[DFT-PBEsol] diffusion of the pair of substitutional Ge and a vacancy on Si sites along the Σ5 (001) twist grain boundary in diamond-cubic Si, charge 0 (remark: not checked against measurements): migration energy barrier in the [310] direction = 1.87 eV, excess migration barrier over bulk for the easiest direction = 1.53 eV, migration barrier in the easiest direction minus the bulk's, plus the segregation energy = -0.51 eV
[HSE06 on r2SCAN geometries] molybdenum monocarbide (MoC) (P-6m2), Si_i migration (remark: not checked against measurements; a hybrid on so coarse a k-mesh is unreliable in a metal): barrier to migration parallel to the (001) plane = 2.03 eV
[DFT-r2SCAN] vanadium aluminum carbide (V2AlC) (P6_3/mmc), In_i migration (remark: not checked against measurements): barrier to migration parallel to the (001) plane = 1.01 eV, upper bound on the migration barrier for three-dimensional diffusion = 8.64 eV, formation energy of the highest transition state for In migration, referenced to bulk In = 5.44 eV, relative energy of the true interstitial configuration, referenced to the most stable configuration with the atom on a host site = 0.99 eV, activation energy for migration as a true interstitial, with no stop on a host atom's site = 7.92 eV
[DFT-r2SCAN] diffusion of the interstitial F along the coincidence interface of Al-terminated θ-CuAl2(001) with O-terminated α-quartz SiO2(0001), matched at 3:5 surface cells, rotated by 15°, SiO2 strained by 3.5% and -0.4% (remark: this method missed its lab check; an idealized interface): migration energy barrier in the [010] direction = 1.83 eV, migration energy barrier in the [-100] direction = 1.83 eV, excess migration barrier over bulk for the easiest direction = 1.57 eV, migration barrier in the easiest direction minus the bulk's, plus the segregation energy = -0.27 eV
[DFT-r2SCAN] diffusion of the interstitial N in bulk Al3Sc (remark: this method missed its lab check): energy barrier for migration = 1.06 eV
[PBEsol on r2SCAN geometries] MoP (P-6m2), Au migration by the interstitial mechanism (remark: not checked against measurements): barrier to migration parallel to the (001) plane = 1.21 eV, activation energy for migration in three dimensions = 2.15 eV, formation energy of the highest transition state for Au migration, referenced to bulk Au = 8.31 eV, relative energy of the true interstitial configuration, referenced to the most stable configuration with the atom on a host site = 0.42 eV, activation energy for migration as a true interstitial, with no stop on a host atom's site = 1.72 eV
[PBEsol on r2SCAN geometries] rhodium silicide (RhSi) (Pnma), osmium diffusion via vacancies, on Rh's site, paired with a vacancy of Rh, axes b < a < c (remark: not checked against measurements; activation energies built on it missed their lab check): diffusion barrier along [010] = 3.26 eV, upper-bound migration barrier for diffusion in the (001) plane = 3.33 eV, upper bound on the migration barrier for three-dimensional diffusion = 4.20 eV, highest transition-state energy among the impurity hops, referenced to the ground-state impurity–vacancy complex = 3.26 eV
[DFT-HSE06] rutile germanium dioxide, Zn_i migration, path: the lowest for long-range travel along one line, charge +2 (remark: not checked against measurements): diffusion energy barrier = 0.05 eV, activation volume for migration (positive when the barrier increases with pressure) = 0.2 Å3, strain derivative of the migration barrier for biaxial strain in the (001) plane (tensile positive) = -2 meV/%, strain sensitivity of the diffusion (migration) barrier, ∂Em/∂ε, uniaxial stress along [100], tension positive = -1 meV/%
[RPBE] nickel (Ni) (Fm-3m), diffusion of nickel-site rhenium via nickel vacancies, path: the lowest for long-range travel: diffusion energy barrier = 1.65 eV
[optB86b-vdW on r2SCAN geometries] TiTaN2 (I41/amd), Pd migration by the interstitial mechanism, an ordered alloy (remark: not checked against measurements): diffusion barrier along [010] = 0.76 eV, activation energy for migration in three dimensions = 0.93 eV, formation energy of the highest transition state for Pd migration, referenced to bulk Pd = 9.57 eV
[RPBE on r2SCAN geometries] tantalum diboride (TaB2) (P6/mmm), W_i migration (remark: not checked against measurements): barrier to migration parallel to the (001) plane = 1.97 eV, upper bound on the migration barrier for three-dimensional diffusion = 3.55 eV, formation energy of the highest transition state for W migration, referenced to bulk W = 11.65 eV, relative energy of the true interstitial configuration, referenced to the most stable configuration with the atom on a host site = 0.45 eV, activation energy for migration as a true interstitial, with no stop on a host atom's site = 2.89 eV
[optB86b-vdW on r2SCAN geometries] tantalum hemicarbide (Ta2C) (P-3m1), In_i migration (remark: not checked against measurements): barrier to migration parallel to the (001) plane = 3.27 eV, upper bound on the migration barrier for three-dimensional diffusion = 4.08 eV, formation energy of the highest transition state for In migration, referenced to bulk In = 11.63 eV, relative energy of the true interstitial configuration, referenced to the most stable configuration with the atom on a host site = 0.91 eV, activation energy for migration as a true interstitial, with no stop on a host atom's site = 2.92 eV
[PBEsol on r2SCAN geometries] Ta4N5 (I4/m), Sc_i migration (remark: not checked against measurements; a lower path may be missing): diffusion barrier along [001] = 5.64 eV, upper bound on the migration barrier for three-dimensional diffusion = 5.84 eV, formation energy of the highest transition state for Sc migration, referenced to bulk Sc = 3.73 eV
[DFT-PBEsol] diffusion of the pair of substitutional S and a vacancy on Ti sites along the (011) twin boundary in C54 TiSi2, with a the shortest axis and c the longest (remark: not checked against measurements; a path might leave an antisite behind): migration energy barrier in the [100] direction = 3.38 eV, migration energy barrier in the [01-1] direction = 2.82 eV
[PBEsol on r2SCAN geometries] zirconium nitride (ZrN) (Fm-3m), hafnium diffusion via vacancies, on Zr's site, paired with a vacancy of Zr (remark: not checked against measurements; activation energies built on it missed their lab check): activation energy for migration in three dimensions = 4.70 eV, highest transition-state energy among the impurity hops, referenced to the ground-state impurity–vacancy complex = 4.70 eV
[RPBE on r2SCAN geometries] iridium monosilicide (IrSi) (Pnma), silver diffusion via vacancies, on Ir's site, paired with a vacancy of Ir, axes b < a < c (remark: not checked against measurements; an upper bound; activation energies built on it missed their lab check): diffusion barrier along [010] = 2.91 eV, upper-bound migration barrier for diffusion in the (001) plane = 3.11 eV, upper bound on the migration barrier for three-dimensional diffusion = 3.14 eV, highest transition-state energy among the impurity hops, referenced to the ground-state impurity–vacancy complex = 2.27 eV
[DFT-HSE06] rock-salt magnesium oxide, Be_i migration, path: the lowest for long-range travel, charge +2 (remark: not checked against measurements): diffusion energy barrier = 2.28 eV, activation volume for migration (positive when the barrier increases with pressure) = 5.0 Å3, strain derivative of the migration barrier for biaxial strain in the (001) plane (tensile positive), minimum over orientations = -258 meV/%, biaxial strain sensitivity of the activation energy for migration, (001) plane, tension positive, signed maximum over orientations = 22 meV/%, lowest (signed) strain coefficient of the migration energy among orientations, under uniaxial tension along [110] = -196 meV/%, max. dE_m/dε over orientations (uniaxial stress ∥ [110], tensile ε > 0) = 11 meV/%
[DFT-r2SCAN] C (Fd-3m), As migration by the interstitial mechanism, path: the lowest for long-range travel, charge -1 (remark: a change of spin could lower the barrier): diffusion energy barrier = 8.08 eV
[DD-PBE0] diffusion of the pair of substitutional Al and a vacancy on Hf sites along the (100) twin boundary in monoclinic HfO2, charge -5 (remark: the same calculation in r2SCAN missed its lab check; no finite-size charge correction): migration energy barrier in the [010] direction = 3.55 eV, migration energy barrier in the [001] direction = 3.14 eV, excess migration barrier over bulk for the easiest direction = -0.12 eV
[DFT-r2SCAN] zinc-blende gallium arsenide, interstitial vanadium diffusion, path: the lowest for long-range travel, charge +2: diffusion energy barrier = 1.44 eV
[DFT-PBEsol] diffusion of the pair of substitutional S and a vacancy on Cu sites in bulk θ-CuAl2 (remark: the same calculation in r2SCAN missed its lab check; the defect's lowest form includes an antisite, and might come apart; a path might leave an antisite behind): energy barrier for migration = 1.19 eV
[DFT-r2SCAN] TaN (P-6m2), Sc migration by the vacancy mechanism, on Ta's site, paired with a vacancy of Ta (remark: not checked against measurements; activation energies built on it missed their lab check): barrier to migration parallel to the (001) plane = 3.94 eV, upper bound on the migration barrier for three-dimensional diffusion = 4.33 eV, highest transition-state energy among the impurity hops, referenced to the ground-state impurity–vacancy complex = 2.08 eV
[PBEsol on r2SCAN geometries] Mo3Al (Pm-3n), Sc migration by the vacancy mechanism, on Mo's site, paired with a vacancy of Mo (remark: not checked against measurements; an upper bound; activation energies built on it missed their lab check): diffusion barrier along [010] = 3.93 eV, upper bound on the migration barrier for three-dimensional diffusion = 4.06 eV, highest transition-state energy among the impurity hops, referenced to the ground-state impurity–vacancy complex = 2.75 eV
[optB86b-vdW on r2SCAN geometries] molybdenum (Mo) (Im-3m), osmium diffusion via vacancies, on Mo's site, paired with a vacancy of Mo (remark: not checked against measurements): activation energy for migration in three dimensions = 1.16 eV, highest transition-state energy among the impurity hops, referenced to the ground-state impurity–vacancy complex = 1.16 eV, vacancy–solute binding energy, positive for attraction = 0.35 eV